monoclinic RhLa2NaO6 (P21/c) was studied in HSE06, where its calculated bandgap equals 1.3 eV. tetragonal Ni4YCaSi4 (P4/mmm) was studied in r2SCAN, where its interband imaginary permittivity ε″ at 3 eV equals 8.7 and its interband imaginary permittivity ε″ at 5 eV equals 7.3.